Compound  Symmetry  Method  Theoretical E_g^dir [eV]
Li6O2(O2)  C2/m  r2SCAN  4.05
RbTeO2F  Cm  HSE06  3.80
Li2SnO2  C2/c  HSE06  2.27
Na5As2H  P4mm  HSE06  0.97